Simulation summary

Y2ZnMnO6 in P21/c was studied in r2SCAN+U shifted to the HSE06 gap, where its index of refraction at 589 nm for light polarized 15° from the c-axis equals 2.27, its 589 nm refractive index along an indicatrix axis inclined at 20° to a equals 2.30 and its b-axis refractive index at 589 nm equals 2.32.